Zr4RhPdP2 [Pm] by DFT-PBEsol -> average distance from the Rh site to its 9 nearest neighbors 2.708 angstrom